Q: What does r²SCAN give for BaSr2Ga4 (Immm)?
A: The shear modulus μ is 21.0 GPa, the Young's modulus E is 52.7 GPa, the Poisson's ratio is 0.25, the ρ is 4.63 g/cm^3, the bulk modulus −V(∂P/∂V) is 35.3 GPa and the universal anisotropy is 0.31.

Task: estimate the r²SCAN result for CRu2SrZn2 (P4/mmm).
Answer: shear modulus μ 74.4 GPa, Young's modulus E 187 GPa, Poisson's ratio 0.26, ρ 7.49 g/cm^3, bulk modulus −V(∂P/∂V) 123 GPa and universal anisotropy 0.46